r²SCAN+rVV10 run on a free-standing (110) film of 8 cation layers cut from polar orthorhombic (Pca21) ZrO2, polar axis c, with 1 × (O replaced by NH) on each face per 37 Å² cell (remark: not checked against measurements) finished: polar displacement in the middle of the film as a fraction of the bulk value, along the bulk displacement direction = 97 %, absolute in-plane polar displacement of the cations with respect to the anions at mid-film = 0.280 Å, magnitude of the out-of-plane cation–anion polar displacement at the film center = 0.000 Å
r²SCAN+rVV10 run on polar o-phase (Pca21) Hf0.5Zr0.5O2 (101) film with 8 layers of metal ions and vacuum on both sides, polar axis c, Hf and Zr in alternate planes, with 1 H2O taken up on each face and 1 × (H⁺ taken off on the positive face and H⁺ added on the negative face) per 37 Å² cell (remark: not checked against measurements) finished: polar displacement in the middle of the film as a fraction of the bulk value, along the bulk displacement direction = 112 %, absolute in-plane polar displacement of the cations with respect to the anions at mid-film = 0.228 Å, polar displacement of cations relative to anions at the film center, toward the positive surface = 0.229 Å